Calculated properties

At the PBEsol ΔSCF on r2SCAN+rVV10 geometries level, a C atom (bonded to 2 H, O and C) of intact adsorbed EtOH on bare NiAl(110) (coverage 1.08 per nm²) (remark: not checked against measurements; the hole is probably overscreened in this small cell) shows a core-level C 1s binding-energy shift (relative to C bonded to 2 H, O and C in gaseous EtOH, after adding the adsorbate-free surface's work function) of -0.64 eV. According to PBEsol ΔSCF on r2SCAN+rVV10 geometries, a C atom (bonded to 3 F and C; one of 2 alike) of intact adsorbed hexafluoroacetylacetone (enol) on TiN(111) with a complete O monolayer at the would-be N positions and 1/3 ML of H bound to O (surface concentration Γ = 1.08 nm⁻²) (remark: not checked against measurements; an idealized termination; a bond of the surface opens) has a core-level C 1s binding-energy shift (relative to C bonded to 3 F and C in gaseous Hhfac, 1.32, 1.34, 1.35 and 1.54 Å from its heavy neighbours, after adding the adsorbate-free surface's work function) of -3.37 eV. At the HSE06 ΔSCF on r2SCAN+rVV10 geometries level, a C atom (in C7H12HfN; bonded to 3 H and N; C-N 1.46 Å) of the adsorbed product of the step O-Hf(C5H5)(NMe2)2* + H2 → O-HfH(C5H5)(NMe2)* + HNMe2 (earlier: HfCp(NMe2)3 binds at O-H and loses NMe2 as HNMe2) on (101) surface of α-cristobalite SiO$_2$ with a single-silanol density of 4.9 nm⁻² (surface concentration Γ = 0.61 nm⁻²) (remark: not checked against measurements; the product may have lower forms) shows a core-level C 1s binding-energy shift (relative to C bonded to 3 H and N in gaseous HfCp(NMe2)3) of 0.65 eV. At the r2SCAN ΔSCF on r2SCAN+rVV10 geometries level, a C atom (bonded to 3 H and Si; one of 3 alike) of intact adsorbed SiMe3(NMe2) on clean (0001) face of Al$_2$O$_3$ in the alpha phase (surface concentration Γ = 0.73 nm⁻²) (remark: not checked against measurements) shows a core-level C 1s binding-energy shift (relative to C bonded to 3 H and Si in gaseous SiMe3(NMe2)) of -0.28 eV, an initial-state part of the C 1s shift (relative to C bonded to 3 H and Si in gaseous SiMe3(NMe2)) of 0.59 eV and a final-state (screening) part of the C 1s shift (relative to C bonded to 3 H and Si in gaseous SiMe3(NMe2)) of -0.87 eV. At the PBEsol ΔSCF on r2SCAN+rVV10 geometries level, a C atom (in CH3; bonded to 3 H, and to 2 Zn of the surface) of the adsorbed product of the step AlMe2* → AlMe* + Me* (earlier: AlMe3 monomer dissociates at its bond to Me) on clean amorphous InGaZnO$_4$ (surface concentration Γ = 0.86 nm⁻²) (remark: not checked against measurements; one small patch, and a learned potential made the glass; the product may have lower forms) shows a core-level C 1s binding-energy shift (relative to C bonded to 3 H and Al in gaseous AlMe3) of 0.54 eV. At the RPBE ΔSCF on r2SCAN+rVV10 geometries level, a C atom (bonded to 3 H and N, and to Mo of the surface) of intact adsorbed Ta(NMe2)5 on clean Mo(110) surface (surface concentration Γ = 0.89 nm⁻²) (remark: not checked against measurements; partly dissociated, with a bond stretched by over 18%; at best metastable, as a reacted form is lower) shows a core-level C 1s binding-energy shift (relative to C bonded to 3 H and N in gaseous Ta(NMe2)5, after adding the adsorbate-free surface's work function) of -0.73 eV. At the RPBE ΔSCF on r2SCAN+rVV10 geometries level, a C atom (bonded to 3 H and Si; one of 2 alike) of intact adsorbed SiMe2(NMe2)2 on Ru(0001) slab with an ordered (2×2) overlayer of O adatoms in threefold hcp positions (¼ monolayer) (surface concentration Γ = 0.99 nm⁻²) (remark: not checked against measurements; the hole is probably overscreened in this small cell; a charge-transfer final state, so the main line may lie higher) shows a core-level C 1s binding-energy shift (relative to C bonded to 3 H and Si in gaseous SiMe2(NMe2)2, after adding the adsorbate-free surface's work function) of 0.42 eV. According to PBEsol ΔSCF on r2SCAN+rVV10 geometries, a C atom (in C4MoO4; bonded to O and Mo, and to Rh of the surface) of reacted Mo(CO)6 (split into C4MoO4 (on Rh) and 2 × CO (on Rh)) on clean Rh(111) surface (surface concentration Γ = 1.01 nm⁻²) (remark: not checked against measurements; other products may be lower) has a core-level C 1s binding-energy shift (relative to C bonded to O and Mo in gaseous hexacarbonylmolybdenum, after adding the adsorbate-free surface's work function) of -2.89 eV. According to PBEsol ΔSCF on r2SCAN+rVV10 geometries, a C atom (bonded to H, 2 C and Ru, and to Ru of the surface; one of 2 alike) of intact adsorbed (benzene)(1,3-cyclohexadiene)ruthenium on clean RuAl(110) (surface concentration Γ = 1.00 nm⁻²) (remark: not checked against measurements; partly dissociated, with a bond stretched by over 18%; at best metastable, as a reacted form is lower) has a core-level C 1s binding-energy shift (relative to C bonded to H, 2 C and Ru in gaseous Ru(C6H6)(chd), 1.42, 1.43 and 2.13 Å from its heavy neighbours, after adding the adsorbate-free surface's work function) of 0.06 eV. At the r2SCAN ΔSCF on r2SCAN+rVV10 geometries level, a C atom (bonded to 3 H and C) of intact adsorbed SiMe3(OEt) on hydroxylated ($\bar{1}$11) face of monoclinic-phase HfO$_2$ bearing 2.3 terminal and 2.3 bridging OH groups per square nanometer (surface concentration Γ = 0.76 nm⁻²) (remark: not checked against measurements) shows a core-level C 1s binding-energy shift (relative to C bonded to 3 H and C in gaseous SiMe3(OEt)) of -0.23 eV, an initial-state part of the C 1s shift (relative to C bonded to 3 H and C in gaseous SiMe3(OEt)) of 0.89 eV and a final-state (screening) part of the C 1s shift (relative to C bonded to 3 H and C in gaseous SiMe3(OEt)) of -1.12 eV. According to HSE06 ΔSCF on r2SCAN+rVV10 geometries, a C atom (in C5MoO5; bonded to O and Mo; one of 5 alike) of reacted Mo(CO)6 (split into C5MoO5 (on Ge) and CO (on Ge)) on clean Ge(100)-p(2×2) with buckled dimers (surface concentration Γ = 0.78 nm⁻²) (remark: not checked against measurements; other products may be lower; less sure, as electrons probably drifted into a level that the hole pulls down) has a core-level C 1s binding-energy shift (relative to C bonded to O and Mo in gaseous hexacarbonylmolybdenum) of -2.07 eV. At the PBEsol ΔSCF on r2SCAN+rVV10 geometries level, a C atom (in C9H17N2Zr; bonded to H, 2 C and Zr; one of 5 alike) of reacted ZrCp(NMe2)3 (split into C9H17N2Zr (on Ir) and C2H6N (on Ir)) on bare Ir(111) (coverage 0.98 per nm²) (remark: not checked against measurements; other products may be lower; a charge-transfer final state, so the main line may lie higher) shows a core-level C 1s binding-energy shift (relative to C bonded to H, 2 C and Zr in gaseous ZrCp(NMe2)3, after adding the adsorbate-free surface's work function) of 0.46 eV. At the r2SCAN ΔSCF on r2SCAN+rVV10 geometries level, a C atom (bonded to 3 H and In; one of 3 alike) of intact adsorbed InMe3 on amorphous Si$_3$N$_4$ (NH$_2$: 4.3 nm⁻², NH: 4.3 nm⁻²) (surface concentration Γ = 0.86 nm⁻²) (remark: not checked against measurements; one small patch, and a learned potential made the glass; the surface is metastable, as it has a lower form; at best metastable, as a reacted form is lower) shows a core-level C 1s binding-energy shift (relative to C bonded to 3 H and In in gaseous InMe3) of -2.00 eV, an initial-state part of the C 1s shift (relative to C bonded to 3 H and In in gaseous InMe3) of -0.88 eV and a final-state (screening) part of the C 1s shift (relative to C bonded to 3 H and In in gaseous InMe3) of -1.12 eV. According to HSE06 ΔSCF on r2SCAN+rVV10 geometries, a C atom (in C4H10AlO; bonded to 3 H and Al) of reacted AlMe2(OiPr) (split into C4H10AlClO (with Cl from the slab, with no bond to the surface) and CH3 (on Si)) on chlorine-passivated Si(100)-2×1 surface with a single Cl on every dimer atom (surface concentration Γ = 0.85 nm⁻²) (remark: not checked against measurements; other products may be lower) has a core-level C 1s binding-energy shift (relative to C bonded to 3 H and Al in gaseous AlMe2(OiPr)) of -0.52 eV. At the PBEsol ΔSCF on r2SCAN+rVV10 geometries level, a C atom (bonded to O and Co, and to Si and Ti of the surface) of intact adsorbed CoCp(CO)2 on clean C54-TiSi$_2$(001) (surface concentration Γ = 0.64 nm⁻²) (remark: not checked against measurements; the thin slab distorts; the surface is metastable, as it has a lower form; at best metastable, as a reacted form is lower; a bond of the surface opens) shows a core-level C 1s binding-energy shift (relative to C bonded to O and Co in gaseous CoCp(CO)2, after adding the adsorbate-free surface's work function) of -3.71 eV. At the PBEsol ΔSCF on r2SCAN+rVV10 geometries level, a C atom (bonded to O and Mo; one of 6 alike) of intact adsorbed Mo(CO)6 on hydroxylated monoclinic ZrO$_2$ ($\bar{1}$11) facet with 4.5 μ-OH groups per nm² (surface concentration Γ = 0.75 nm⁻²) (remark: not checked against measurements; less sure, as electrons probably drifted into a level that the hole pulls down) shows a core-level C 1s binding-energy shift (relative to C bonded to O and Mo in gaseous hexacarbonylmolybdenum) of -0.67 eV. According to PBEsol ΔSCF on r2SCAN+rVV10 geometries, a C atom (in C2H5; bonded to 3 H and C) of reacted ZnEt2 (split into C2H5Zn (on Al) and C2H5 (on Al)) on clean Al(111) surface (surface concentration Γ = 0.91 nm⁻²) (remark: not checked against measurements; other products may be lower) has a core-level C 1s binding-energy shift (relative to C bonded to 3 H and C in gaseous ZnEt2, after adding the adsorbate-free surface's work function) of -1.90 eV. According to PBEsol ΔSCF on r2SCAN+rVV10 geometries, a C atom (bonded to 3 H and N; C-N 1.45 Å; one of 2 alike) of intact adsorbed SiH(NMe2)3 on clean AlN(10$\bar{1}$0) (surface concentration Γ = 1.08 nm⁻²) (remark: not checked against measurements; at best metastable, as a reacted form is lower) has a core-level C 1s binding-energy shift (relative to C bonded to 3 H and N in gaseous SiH(NMe2)3) of 1.19 eV. According to r2SCAN ΔSCF, a nearest-neighbor C$_\text{Si}$–H$_\text{i}$ pair in 4H-silicon carbide (4H polytype, charge -1, on the Si site with 4 C at 1.88 to 1.89 Å, atom: C with 1 H at 1.11 Å and 3 C at 1.62 to 1.63 Å, part of the defect) (remark: such values missed their lab check; it made C-H's shift too negative) has a core-level C 1s binding-energy shift (relative to the mean over C's sites in the perfect crystal) of 1.14 eV. At the PBEsol ΔSCF on HSE06 geometries level, a C atom (bonded to 1 C at 1.67 Å and 4 Si at 1.78 to 1.89 Å; 1.7 Å from the defect's centre; 1.7 Å into the 4H-SiC from the interface at the Si face (0001) of 4H-SiC) at a C dangling bond (backed by three Si, a C adatom over a second-layer C) (charge +1; at the interface at the Si face (0001) of 4H-SiC) in a stack of 4H-SiC with a nitrided SiO$_2$ dielectric on its polar faces (remark: atoms' shifts narrowly missed their lab check; one small model of the interface) shows a core-level C 1s binding-energy shift (relative to the same atom without the defect) of 2.16 eV, an initial-state part of the C 1s shift (relative to the same atom without the defect) of 2.31 eV and a final-state (screening) part of the C 1s shift (relative to the same atom without the defect) of -0.15 eV. At the r2SCAN ΔSCF on r2SCAN+rVV10 geometries level, a C atom (bonded to 3 H and I) of intact adsorbed CH3I on clean Cu(111) surface (surface concentration Γ = 1.14 nm⁻²) (remark: not checked against measurements) shows a core-level C 1s binding-energy shift (relative to C bonded to 3 H and I in gaseous CH3I, after adding the adsorbate-free surface's work function) of -2.53 eV, an initial-state part of the C 1s shift (relative to C bonded to 3 H and I in gaseous CH3I, after adding the adsorbate-free surface's work function) of 1.01 eV and a final-state (screening) part of the C 1s shift (relative to C bonded to 3 H and I in gaseous CH3I, after adding the adsorbate-free surface's work function) of -3.54 eV.